First-principles data

Y3Sc4GaN8 (Pmmm), -2% uniaxial strain along [100] by HSE06+D3(BJ)-ATM -> calculated VBM–CBM gap 1.07 eV
Zn3CdSSe3 (R3m) by revTPSS -> calculated VBM–CBM gap 1.33 eV
Ti3Ca2BaO9 (Cmmm) by PBEsol -> calculated VBM–CBM gap 1.78 eV
CuPt-ordered GaAlAs2 (R3m) by GW (G₀W₀@PBE) -> calculated VBM–CBM gap 1.68 eV
CoPd5Si2Ge (Pm) by PBE -> calculated VBM–CBM gap 0.00 eV
h-boron nitride (P6_3/mmc), under +2.25% shear between [11-20] and [1-100] by GW (G₀W₀@LDA) -> calculated VBM–CBM gap 4.98 eV; vs experiment: unstrained BN (hexagonal, P63/mmc): band gap = 5.9 eV (direct)
CuNaO (I4/mmm) by HSE06+D3(BJ) -> calculated VBM–CBM gap 2.65 eV
CaBe2Ge2-type Pt2SrAs2, under biaxial strain of -2.4% in the (100) plane, other dimensions fixed by WC -> calculated VBM–CBM gap 0.00 eV; vs experiment: unstrained Pt2SrAs2 (CaBe2Ge2 type, P4/nmm): band gap = 0 eV (a metal, no gap)